LDA gives La-doped tetragonal (P42/nmc) ZrO2 with La on 6.25% of cation sites and compensating vacancies on 1.56% of O sites (lattice-matched to the polar phase's (111) plane under 0% biaxial strain, own minimum-energy orientation, cation disorder from a single Zr30La2O63 SQS) (remark: not checked against measurements) a shortest edge of the pseudocubic cell of 5.074 Å, a middle edge of the pseudocubic cell of 5.077 Å and a longest edge of the pseudocubic cell of 5.157 Å.

HSE gives self-trapped holes (peroxide, charge state +2) in amorphous In-Ga-O (In:Ga = 2:1) (in the few-Å vicinity of a VBM O atom, initially threefold coordinated (Ga 1.82 Å, In 2.11 Å, In 2.25 Å)) (remark: a learned potential made the glass; not checked against measurements, and a related check on crystals missed; a single hole may be bound too weakly; one site in one model) an effective correlation energy U of -0.59 eV.

optB86b-vdW gives a 5-layer stack of MoSe2 in AbA CaC AbA CaC AbA stacking (sites lettered from the bottom, anions in capitals) (remark: not checked against measurements) a spacing between the facing atomic planes of layers 1 and 2 (from the bottom) of 3.169 Å, a spacing between the facing atomic planes of layers 2 and 3 (from the bottom) of 3.169 Å, a spacing between the facing atomic planes of layers 3 and 4 (from the bottom) of 3.169 Å and a spacing between the facing atomic planes of layers 4 and 5 (from the bottom) of 3.169 Å.

BEEF-vdW on rescaled rev-vdW-DF2 geometries gives Cu(110) with one top-layer Cu atom replaced by Ga (remark: the same calculation in rev-vdW-DF2 missed its lab check on pure metals) a substitution energy (Ga taken from gaseous GaH3 minus 3/2 H2, Cu returned to solid Cu) of -2.07 eV and a segregation energy (from the like site 3.7 Å deep, negative if this site is favored) of -0.39 eV.

HSE06 on r2SCAN geometries predicts that 1.5×10²¹ cm⁻³ In-doped Si3Ge (P-4m2 host, Si-site dopant fraction 4.17%) (ordered alloy, periodic array of neutral dopants, site beside 2 Si and 2 Ge, at the undoped r2SCAN lattice, site symmetry mm2, no spin-orbit coupling) (remark: not checked against measurements; another form is close in energy, and other methods may prefer it) has a shift of the valence band edge on doping (aligned at the host's cores) of 0.295 eV, a spectral weight kept by the valence band edge of 85 %, a share of the valence band edge on In of 9.0 %, a shift of the conduction band edge on doping (aligned at the host's cores) of 0.063 eV, a spectral weight kept by the conduction band edge of 97 % and a share of the conduction band edge on In of 2.5 %.

transition-state theory on ωB97M-V//r2SCAN+rVV10 gives the reaction Si-H* + AcOH → Si-OAc* + H2 (AcOH = acetic acid) on Si(100)-(2×1), with one H on each dimer atom (1.18 nm² cell, gas at 10 Pa) (remark: r2SCAN+rVV10 missed its lab check on sticking probabilities) a Arrhenius activation energy of the reaction from the adsorbed state (250 °C) of 1.30 eV, a log10 of the rate constant of the reaction from the adsorbed state in s⁻¹ (250 °C) of -0.7, a log10 of the reverse rate constant in s⁻¹ (250 °C) of -7.3 and a log10 of the reaction probability per collision (250 °C) of -13.4.

rev-vdW-DF2 gives an adlayer of Cp on Ni/Si-terminated NiSi(111) (1.54 nm² cell) (remark: not checked against measurements; the surface itself rearranges; lies above a mixture of thinner and denser layers in rev-vdW-DF2) a mean formation energy per adsorbate (3.2 per nm², against CH4(g) and H2(g)) of 4.85 eV.

RPBE//r2SCAN+rVV10 predicts that the reaction BuPO3H2 → O2P(OH)Bu* + H* (by O-H scission; BuPO3H2 = butylphosphonic acid) on bare W(110) (1.13 nm² cell) (remark: not checked against measurements) has a reaction energy (from the separated reactants to the adsorbed products, with the surface annealed) of -1.71 eV.

r2SCAN + Landauer transport predicts that the bcc Mo Σ5 (310)[001] symmetrical tilt grain boundary containing Ru (sitting substitutionally on Mo positions, solute excess counted as 3.19 solute atoms per nm²) (remark: this method missed its lab check on pure metals' clean boundaries; may not be converged) has a specific resistance added to the clean boundary's of 0.091 fΩ m², a specific resistance of 0.759 fΩ m², a mean electron reflection probability of 48.2 % and a Landauer conductance per area of 0.6353 ×10¹⁵ S/m².

r²SCAN gives an In atom (with a share of the trapped electrons; neighbours O at 2.16, 2.19 and 2.21 Å; nearest metal Zn at 2.99 Å; 2.16 Å from the defect) at an O vacancy holding one H (charge -1; as H on metal; the missing O was bonded to 1 In, 1 Ga and 2 Zn; nearest metals Ga at 1.9 Å, Zn at 2.0 Å, In at 2.2 Å, Zn at 2.7 Å and Ga at 3.5 Å) in InGaZnO4 (amorphous, low density, 5.53 g/cm³) (remark: a learned potential made the glass; it may ionize in a larger cell; metals trap two of the electrons, and in HSE06 such forms are almost never as stable as charge +1) a gain of s electrons in the atom's sphere (relative to the same atom without the defect) of 0.27.

LDA gives anatase TiO2 with 1 Ti replaced by Si in a supercell of 16 formula units (fully relaxed, P-4m2, axes of the ideal anatase cell, a ≤ b) (remark: not checked against measurements) a lattice constant a of 3.722 Å, a lattice constant b of 3.722 Å, a lattice constant c of 9.431 Å and a volume per formula unit of 32.67 Å³.

HSE06+rVV10 on r2SCAN+rVV10 geometries predicts that one Ru atom on free-standing graphene with a single C vacancy whose 3 rim atoms are replaced by N (remark: the same calculation in r2SCAN+rVV10 missed its lab check) has a binding energy (at its deepest site, against the free atom, positive if bound) of 4.65 eV, an energy relative to the free atom (at the transition state for passing through) of -1.21 eV, an energy relative to an adatom on the pristine sheet (at its deepest site) of -3.29 eV and an energy relative to an adatom on the pristine sheet (at the transition state for passing through) of 0.14 eV.

PBE0-D3(BJ)//ωB97X-D3(BJ) gives gaseous ReOF (name: fluorooxorhenium) (remark: the singlet is spin-contaminated, so the true gap is probably about twice this) an electronic energy of the singlet relative to the triplet of 0.38 eV.

ωB97M-V with measured sublimation enthalpies gives the reaction Ir(CH2CHCH2)(CO)3(g) → Ir(s) + 1/2 CH3CHCH2(g) + 1/2 CH2CCH2(g) + 3 CO(g) (remark: this method missed its lab check) a reaction enthalpy at 298 K of 1.38 eV.

r2SCAN+rVV10 gives the reaction [C4H6O2]H* + RuO4 → [C4H6O2]ORuO2(OH)* at a full inhibitor layer of butanoic acid (bound by nPrCOOH + NH2* → C4H7O2* + NH3; 4.3 per nm²) on non-crystalline Si3N4 with 4.3 surface NH2 and 4.3 surface NH per square nanometer (surface cell area 1.16 nm²) (remark: not checked against measurements; its edge-sharing tetrahedra may be unusually reactive; one patch of a glass that a learned potential made; the slab has a lower form) a transition-state energy (relative to the separated reactants) of 0.62 eV, an activation barrier (from the adsorbed state) of 1.22 eV and a reaction energy (from the separated reactants to the adsorbed products) of -1.27 eV.

HSE06-D3//r2SCAN+rVV10 predicts that HF adsorbed on hydroxylated rutile SnO2(110), with 4.7 terminal OH and 4.7 bridging OH per nm² (coverage 0.78 per nm², intact) (remark: not checked against measurements; partly dissociated, with a bond stretched by over 18%; depends on the slab's thickness) has an adsorption energy (negative if bound) of -0.70 eV.